Calculated properties

With AM05, we obtain for tetragonal TaTiNb$_{2}$Cu$_{4}$ in P4mm (pressure: 16 GPa) a density of states N(E) averaged over approximately E$_{F}$ ± 0.2 eV of 0.797 states/eV per atom.
Calculations on trigonal NbWS$_{3}$Te in P3m1 (-1.5% (0001) biaxial strain) with PBE+D3(BJ) yield a cell volume per atom of 18.8 A^3/atom.